Calculated properties

r²SCAN+rVV10 gives Ag3 As1 F6 I2 [C2/m] an EFG V_zz (As) of -0.73 ×10²¹ V/m², an arsenic electric field gradient (EFG) asymmetry parameter of 0.89, a magnitude of C_Q(As) of 5.51 MHz, a highest-frequency As NQR line of 3.09 MHz, an EFG V_zz (I) of 20.9 ×10²¹ V/m² and an iodine electric field gradient (EFG) asymmetry parameter of 0.16.
r²SCAN+U predicts that Ni3PaO6 [R3] has a mean Bader effective charge Q_B of Ni of 1.37 e, a mean Bader effective charge Q_B of Pa of 2.94 e and a mean Bader effective charge Q_B of O of -1.18 e.
r²SCAN+rVV10 shifted to the HSE06 gap gives Br2 Cs1 La1 Te1 [Cmcm] a theoretical E_onset − E_g of 0.06 eV, a lowest photon energy with direct absorption coefficient α_dir ≥ 10 μm⁻¹ of 3.50 eV, an optical absorption coefficient for vertical transitions at a wavelength of 589 nm of 4.6 per μm and an ideal solar conversion efficiency of a 0.5 micron thick PV cell without phonon-assisted absorption of 24.8 %.
r²SCAN+rVV10 predicts that RbTl2ScBr6 [R-3] has a mean Bader effective charge Q_B of Rb of 0.85 e, a mean Bader effective charge Q_B of Tl of 0.71 e, a mean Bader effective charge Q_B of Sc of 1.93 e and a mean Bader effective charge Q_B of Br of -0.70 e.
r2SCAN gives Ba1 Ga2 Pd1 Zn1 [I-4m2] an occupation n_5p per Ba atom of 5.9, a normalized first moment of the occupied Ba 5p projected density of states about E_F of -13.53 eV, an occupation n_4d per Pd atom of 9.4, a normalized first moment of the occupied Pd 4d projected density of states about E_F of -3.11 eV, an occupation n_3d per Zn atom of 10 and a normalized first moment of the occupied Zn 3d projected density of states about E_F of -7.44 eV.
r2SCAN gives Ni2Pd2SnSi [P4mm] an E_form of -0.5 eV per atom.
r²SCAN+rVV10 predicts that Cs3Zr7BCl20 [R-3c] has a shear modulus of 15.7 GPa, an E-modulus of 38.5 GPa, a Poisson's ratio ν of 0.22, a density ρ of 3.64 g/cm3, a K of 23.1 GPa and a universal anisotropic index of 0.24.
r2SCAN gives Al5 Mg7 Sr1 [Imm2] (remark: metallic, and in good metals electrons carry most of the heat) a Pugh ratio (K/G) of 1.58, a longitudinal sound velocity of 6.28 km/s, a v_t of 3.68 km/s, a Debye sound velocity v_D of 4.08 km/s, a Θ_D of 437 K and a κ_L,min of 0.99 W/(m K).
r²SCAN+rVV10 gives Ac1 Bi2 Te6 Tl3 [C2/m] a minimum bismuth–tellurium bond distance d_min of 3.15 Å, a minimum actinium–tellurium bond distance d_min of 3.30 Å and a minimum thallium–tellurium bond distance d_min of 3.35 Å.
r2SCAN gives Al1 Fe1 Li1 Mo1 [F-43m] a DOS at the Fermi level of 0.045 per eV per atom.
r²SCAN+rVV10 gives C6H5ClIN [P2_12_12_1] an E(VB) − E(VB−1) of 0.00 eV.
r²SCAN+rVV10 predicts that Ag3 Cl4 Cu1 [I-42m] has a Bader volume averaged over Ag sites of 19.8 Å³, a Bader volume averaged over Cu sites of 14.1 Å³ and a Bader volume averaged over Cl sites of 23.0 Å³.
r2SCAN predicts that Ga1 In2 Sn2 Zn1 [Ibam] has an E_form of 0.1 eV per atom.
r2SCAN predicts that Bi1 Eu1 O6 Sr2 [R-3] has a total magnetic moment per atom of 0.6 μB per atom.
r2SCAN gives Rb2CdThO4 [P2/m] an electron mass parallel to the b-axis of 0.34 m_e, an effective electron mass at 6° to the a direction of 0.37 m_e and an effective electron mass at 6° to the ab-plane normal of 0.45 m_e.
r2SCAN predicts that Lu7Pd2Te2 [Imm2] has an occupation n_5s per Te atom of 1.6, a normalized first moment of the occupied Te 5s projected density of states about E_F of -12.64 eV, an occupation n_5p per Te atom of 4.4 and a normalized first moment of the occupied Te 5p projected density of states about E_F of -4.35 eV.